Simulation summary

Within r²SCAN, AlAg6Ca12 (Im-3, no. 204) is found to have a plasma energy ħω_p of 2.29 eV, an rms electron group velocity at EF of 2.88 ×10⁵ m/s and a ρλ of 29.5 ×10⁻¹⁶ Ω m².
Within r²SCAN, Co4DyB4 (P42/nmc, no. 137) is found to have a Vzz at the Co nucleus of -2.16 ×10²¹ V/m², a Co quadrupolar asymmetry parameter ηQ of 0.80, a magnitude of the Co quadrupole coupling constant of 21.9 MHz, a highest-frequency Co NQR line of 4.38 MHz, a Vzz at the B nucleus of -0.60 ×10²¹ V/m² and a B quadrupolar asymmetry parameter ηQ of 0.30.
Within r2SCAN+rVV10, n-decane (C10H22) is found to have a computed smallest direct gap of 7.12 eV.
Within r²SCAN, Hg2Mg2SF6 (Fd-3m, no. 227) is found to have a heat of formation of -2.62 eV atom⁻¹.
Within HSE, RhHgAgF6 (P-31c, no. 163) is found to have a computed VBM–CBM gap of 2.54 eV.
Within r2SCAN+U, PuMnCd2O6 (R-3, no. 148) is found to have a magnitude of ms(Mn) with SOC of 2.77 μ_B, a magnitude of ms(Pu) with SOC of 3.33 μ_B and a net spin magnetisation including spin-orbit coupling of 6.84 μB per formula unit.
NaCa4F10 (C2/m) was studied in r²SCAN, where its NN F–F separation equals 2.06 angstrom, its nearest-neighbour Na–F distance equals 2.21 angstrom and its nearest-neighbour Ca–F distance equals 2.33 angstrom.
Within r2SCAN+U, IrFe2O6 (Pnnm, no. 58) is found to have a mean Bader charge on iron atoms of 1.96 e, a mean Bader charge on iridium atoms of 2.26 e and a mean Bader charge on oxygen atoms of -1.03 e.
AgCo2Sc6 (Immm, no. 71) was studied in r²SCAN, where its atomic volume equals 19.7 Å3/atom.
PaO5As (C2/c, no. 15) was studied in r²SCAN, where its bulk modulus K equals 39 GPa.
CuTi8C4 (C2/m, no. 12) was studied in r²SCAN, where its wavelength of the reflectance dip equals 500 nm and its dip reflectivity R_dip equals 38 %.
NH4AlCl4 (I41/a) was studied in r2SCAN + spin-orbit coupling, where its SOC-induced valence-band spin splitting equals 0.00 meV, its α (VB spin splitting) equals 0.00 eV Å, its conduction-band spin splitting equals 0.00 meV and its conduction-band spin-splitting coefficient α equals 0.00 eV Å.